Formula; Symmetry; Case; Functional; Remark; K0 [GPa]; experiment
LaB6; Pm-3m; -; optB88-vdW; -; 173; bulk modulus = 173 GPa (CaB6 type)
Laves phase CsBi2; Fd-3m; on the lattice of RbBi2; PBEsol; -; 36; -
AuCu3Sn4; No. 5; -; PET-MAD-S 1.6 (machine-learned potential); -; 84; -
Al3GaSb2As2; No. 25; -; SevenNet-l3i5 (machine-learned potential); -; 56; -
CSi5N8; No. 82; -; PET-MAD-S 1.6 (machine-learned potential); -; 280; -
TaWCo6; No. 123; -; SevenNet-0 (machine-learned potential); -; 255; -
Al2AsSb; P-4m2; -; r²SCAN; -; 64; -
In2GaN3; Pm; -; GFN1-xTB (tight binding); -; 84; -
In2SeS; No. 160; -; PBE+D3(BJ); -; 28; -
Pb2AlTaO6; P4/mmm; -; PBE; -; 175; -
Mn3FeF8; No. 10; -; SevenNet-l3i5 (machine-learned potential); -; 78; -
SnSi5; No. 156; -; PET-OMat-S (machine-learned potential); -; 73; -
CsCl-type YAu; -; -; PET-OMAD-S (machine-learned potential); -; 89; -
Mn2HgTe3; No. 44; -; PET-OMat-S (machine-learned potential); not the ground state; 35; -
delafossite CuInO2; -; -; PBE+D3(BJ); -; 121; -
Zr4In2CN; No. 164; -; PET-OMat-S (machine-learned potential); -; 115; -